Calculated properties

Within PET-MAD-S 1.6 (machine-learned potential), a Ti atom occupying a Ta lattice site in rhombohedral Al3CoTa2 (space group R-3m) (site fraction 1/8) is found to have a substitutional energy of -0.02 eV. Within MGGAC, the orthorhombic Ga3NPAs(100) surface (space group Imm2) (t_film = 7.4 Å) is found to have an ionization potential (IP) of 5.29 eV.